Q: What does LAK on r2SCAN geometries give for an O atom (bonded to 1 In, 1 Ga and 1 Zn; 3.70 Å from the defect) at interstitial H (charge -1; as a hydroxyl; nearest metals Ga at 2.3 Å, Ga at 2.4 Å, Zn at 2.4 Å, In at 2.6 Å and Zn at 2.7 Å) in InGaZnO4 with an amorphous structure (remark: such values missed their lab check; a learned potential made the glass; it may ionize in a larger cell; metals trap two of the electrons, and in HSE06 such forms are almost never as stable as charge +1; includes a lasting rearrangement of the glass)?
A: The ¹⁷O quadrupole coupling C_Q (eQV_zz/h) is 4.02 MHz.

Task: estimate the DFT (r2SCAN) result for an O atom (bonded to 1 In and 3 Zn; 3.47 Å from the defect) at an O vacancy holding one H (charge +1; as H on metal; the missing O was bonded to 1 In and 3 Zn; nearest metals Zn at 1.9 Å, Zn at 1.9 Å, Zn at 2.5 Å, In at 2.7 Å and In at 3.3 Å) in indium zinc oxide (amorphous, 1 In per 3 Zn) (remark: such values missed their lab check; a learned potential made the glass; the structure isn't a minimum in HSE06).
Answer: ¹⁷O quadrupole coupling C_Q (eQV_zz/h) -1.77 MHz and EFG asymmetry parameter η 0.87

Q: What does HSE06 on r2SCAN geometries give for an O atom (bonded to 4 In; 2.89 Å from the defect) at an O vacancy holding two H (charge 0; as two H on metals; the missing O was bonded to 4 In and 1 Zn; nearest metals Zn at 1.7 Å, In at 2.4 Å, In at 2.6 Å, In at 2.7 Å and In at 2.7 Å) in indium zinc oxide (amorphous, 5 In per 1 Zn) (remark: such values missed their lab check; a learned potential made the glass)?
A: The ¹⁷O quadrupole coupling C_Q (eQV_zz/h) is 1.87 MHz.

Task: estimate the r2SCAN with semicore states result for an O atom (bonded to 4 In at 2.04 to 2.30 Å) in amorphous In-Ga oxide (In:Ga = 3:1) (defect-free, quenched sample 4) (remark: such values missed their lab check; a learned potential made the glass).
Answer: ¹⁷O quadrupole coupling C_Q (eQV_zz/h) -2.93 MHz

Task: estimate the DFT (r2SCAN) result for an O atom (bonded to 3 In and 1 Ga at 1.98 to 2.32 Å) in amorphous In-Ga-Zn oxide (In:Ga:Zn = 4:1:1) (defect-free, quenched sample 4) (remark: such values missed their lab check; a learned potential made the glass).
Answer: ¹⁷O quadrupole coupling C_Q (eQV_zz/h) 2.20 MHz and EFG asymmetry parameter η 0.57

Task: estimate the DFT (r2SCAN) result for an O atom (bonded to 1 Ga and 2 Zn; to 1 Ga and 3 Zn without the defect; 2.64 Å from the defect) at interstitial H (charge -1; as a hydroxyl; nearest metals Ga at 2.4 Å, Zn at 2.4 Å, Zn at 2.7 Å, Zn at 3.1 Å and Zn at 3.2 Å) in gallium zinc oxide (amorphous, 1 Ga per 1 Zn) (remark: such values missed their lab check; a learned potential made the glass; metals trap two of the electrons, and in HSE06 such forms are almost never as stable as charge +1; includes a lasting rearrangement of the glass).
Answer: ¹⁷O quadrupole coupling C_Q (eQV_zz/h) -3.78 MHz and EFG asymmetry parameter η 0.86

Task: estimate the HSE06 on r2SCAN geometries result for an O atom (bonded to 2 In and 1 Ga at 1.83 to 2.24 Å) in amorphous mixed oxide of indium, gallium and zinc in the atomic proportions 5:1:3 (defect-free, quenched sample 3) (remark: such values missed their lab check; a learned potential made the glass).
Answer: ¹⁷O quadrupole coupling C_Q (eQV_zz/h) 3.65 MHz

Task: estimate the LAK on r2SCAN geometries result for an O atom (bonded to 3 Ga at 1.84 to 1.97 Å) in amorphous In-Ga oxide (In:Ga = 1:5) (defect-free, quenched sample 2) (remark: such values missed their lab check; a learned potential made the glass).
Answer: ¹⁷O quadrupole coupling C_Q (eQV_zz/h) 4.68 MHz

Q: What does DFT (r2SCAN) give for an O atom (bonded to 3 In and 2 Zn; to 2 In and 2 Zn without the defect; 3.39 Å from the defect) at an O vacancy holding one H (charge +1; as H on metal; the missing O was bonded to 2 In and 1 Zn; nearest metals In at 2.0 Å, Zn at 2.1 Å, In at 2.2 Å, In at 3.1 Å and Zn at 3.7 Å) in indium zinc oxide (amorphous, 1 In per 1 Zn) (remark: such values missed their lab check; a learned potential made the glass; the sign means little, as η is near 1)?
A: The ¹⁷O quadrupole coupling C_Q (eQV_zz/h) is 1.28 MHz and the EFG asymmetry parameter η is 0.99.

Task: estimate the r2SCAN with semicore states result for an O atom (bonded to 4 In at 2.12 to 2.42 Å) in indium gallium oxide (amorphous, 1 In per 1 Ga) (defect-free, quenched sample 4) (remark: such values missed their lab check; a learned potential made the glass).
Answer: ¹⁷O quadrupole coupling C_Q (eQV_zz/h) 1.80 MHz

Q: What does LAK on r2SCAN geometries give for an O atom (bonded to 2 Ga and 1 Zn; 3.16 Å from the defect) at interstitial H (charge -1; as H on metal; nearest metals Ga at 1.6 Å, Zn at 2.6 Å, Zn at 2.9 Å, Zn at 3.0 Å and Zn at 3.0 Å) in amorphous mixed oxide of indium, gallium and zinc in the atomic proportions 1:1:4 (remark: such values missed their lab check; a learned potential made the glass; usually not the lowest form at this charge)?
A: The ¹⁷O quadrupole coupling C_Q (eQV_zz/h) is 5.22 MHz.

Q: What does DFT (r2SCAN) give for an O atom (bonded to 1 In and 3 Zn; 3.36 Å from the defect) at interstitial H (charge -1; as H on metal; nearest metals Zn at 1.6 Å, Zn at 1.7 Å, In at 3.0 Å, Zn at 3.3 Å and In at 3.4 Å) in indium zinc oxide (amorphous, 2 In per 1 Zn) (remark: such values missed their lab check; a learned potential made the glass; usually not the lowest form at this charge)?
A: The ¹⁷O quadrupole coupling C_Q (eQV_zz/h) is 1.17 MHz and the EFG asymmetry parameter η is 0.16.

Task: estimate the LAK on r2SCAN geometries result for an O atom (bonded to 4 In at 2.12 to 2.57 Å) in In2O3 with an amorphous structure (defect-free, quenched sample 4) (remark: such values missed their lab check; a learned potential made the glass).
Answer: ¹⁷O quadrupole coupling C_Q (eQV_zz/h) 2.09 MHz

Q: What does HSE06 on r2SCAN geometries give for an O atom (bonded to 2 In, 1 Ga and 1 Zn at 1.94 to 2.25 Å) in amorphous In-Ga-Zn oxide (In:Ga:Zn = 2:1:1) (defect-free, quenched sample 6) (remark: such values missed their lab check; a learned potential made the glass; the sign means little, as η is near 1)?
A: The ¹⁷O quadrupole coupling C_Q (eQV_zz/h) is 1.96 MHz.

Q: What does HSE06 on r2SCAN geometries give for an O atom (bonded to 2 In and 1 Ga; 3.30 Å from the defect) at an O vacancy holding one H (charge +1; as H on metal; the missing O was bonded to 1 In and 3 Zn; nearest metals Zn at 1.8 Å, In at 2.1 Å, Zn at 2.3 Å, Zn at 2.5 Å and Zn at 3.6 Å) in amorphous mixed oxide of indium, gallium and zinc in the atomic proportions 1:1:2 (remark: such values missed their lab check; a learned potential made the glass)?
A: The ¹⁷O quadrupole coupling C_Q (eQV_zz/h) is 6.30 MHz.

Q: What does DFT (r2SCAN) give for an O atom (bonded to 2 In and 1 Ga; to 3 In and 1 Ga without the defect; 3.26 Å from the defect) at interstitial H (charge -1; as a hydroxyl; nearest metals In at 2.6 Å, In at 2.7 Å, In at 3.0 Å, Zn at 3.0 Å and In at 3.2 Å) in amorphous In-Ga-Zn oxide (In:Ga:Zn = 4:2:3) (remark: such values missed their lab check; a learned potential made the glass; metals trap two of the electrons, and in HSE06 such forms are almost never as stable as charge +1)?
A: The ¹⁷O quadrupole coupling C_Q (eQV_zz/h) is 5.04 MHz and the EFG asymmetry parameter η is 0.39.